Simulation summary

tetragonal La2TiVO6 (P4/mmm) was studied in PBE, where its formation energy equals -3.06 eV/atom.
MnCd (Pm-3m) was studied in r2SCAN (remark: not the ground state), where its formation energy equals 0.06 eV/atom.
Within PBE, trigonal AgYSe2 (P3m1) is found to have a formation energy of -1.08 eV/atom.
rhombohedral Al6O (R-3m) was studied in r2SCAN, where its formation energy equals -0.52 eV/atom.
In the lab, InAs (F-43m) shows a formation enthalpy of -58.6 kJ/mol (298 K). rock-salt InAs was studied in MACE-MPA-0 (machine-learned potential), where its formation energy equals -0.05 eV/atom.
Within PBE, tetragonal ordered K0.4Na0.6I (I4/mmm) (remark: doubtful: it includes the strain energy of another functional's geometry) is found to have a formation energy of -1.43 eV/atom.
LiSbTe2 (R-3m) was studied in r2SCAN (remark: doubtful: it includes the strain energy of another functional's geometry), where its formation energy equals -0.49 eV/atom.
Within LDA, orthorhombic TiSnSe4 (Imma) is found to have a formation energy of -0.72 eV/atom.
monoclinic ordered AlP0.625As0.375 (Pm) was studied in PBE+D3(BJ), where its formation energy equals -0.52 eV/atom.
Within rSCAN, trigonal W2Ag (P-3m1) (remark: doubtful: it includes the strain energy of another functional's geometry) is found to have a formation energy of 0.60 eV/atom.
Within LDA, rhombohedral K3NaFeCl6 (R-3m) (remark: doubtful: it includes the strain energy of another functional's geometry) is found to have a formation energy of -1.68 eV/atom.
orthorhombic TiVSi2 (Pmmm) was studied in PW91, where its formation energy equals -0.38 eV/atom.
HfSiC2 (R3m) was studied in PET-OMAD-S (machine-learned potential), where its formation energy equals 0.00 eV/atom.
Within PBEsol, W2CrO9 (P4/mmm) is found to have a formation energy of -1.86 eV/atom.
rhombohedral Li2Fe3NbO8 (R-3m) was studied in WC (remark: not the ground state; doubtful: it includes the strain energy of another functional's geometry), where its formation energy equals -1.74 eV/atom.
Within PBEsol, Na2InScF6 (Fm-3m) is found to have a formation energy of -2.81 eV/atom.